First-principles data

TiTaSi4 [P21/m], (010) surface, 5.4 Å film | PET-MAD-S 1.6 (machine-learned potential) | surface energy 1.9 J/m²
Ni2B(101) surface [I4/mcm], d_slab = 4.8 Å | PET-OMat-S (machine-learned potential) | surface energy 2.3 J/m²
Ni3P2Cl2 [C2/m], (010) surface, 6.3 Å film | DFT (PBE) | surface energy 0.3 J/m²
CdScInO4 [R3m], (11-20) surface, 8.7 Å film | DFT-LDA (remark: doubtful: it includes the strain energy of another functional's geometry) | surface energy 1.2 J/m²
TaW3 [Fm-3m], (110) surface, 9.0 Å film | DFT (PBEsol) | surface energy 3.4 J/m²
B1 CsBr(001) surface, d_slab = 7.2 Å | DFT-LDA | surface energy 0.1 J/m²
HfMoN2(11-20) surface [P-6m2], d_slab = 7.4 Å | vdW-DF-C09 (remark: doubtful: it includes the strain energy of another functional's geometry) | surface energy 2.1 J/m²
Pd2Ni3 [C2/m], (100) surface, 11.2 Å film | MACE-MPA-0 (machine-learned potential) | surface energy 2.0 J/m²
Pt2Ga3(0001) surface [P-3m1], d_slab = 15.6 Å | DFT (PBE) (remark: doubtful: it includes the strain energy of another functional's geometry) | surface energy 0.9 J/m²
zincblende BP(110) surface [F-43m], d_slab = 9.6 Å | WC (remark: doubtful: it includes the strain energy of another functional's geometry) | surface energy 2.1 J/m²
CuAs2(100) surface [Pnnm], d_slab = 7.1 Å | PW91 (remark: doubtful: it includes the strain energy of another functional's geometry) | surface energy 0.7 J/m²
Fe2PtNi9(0001) surface [P-3m1], d_slab = 18.6 Å | SevenNet-0 (machine-learned potential) | surface energy 1.9 J/m²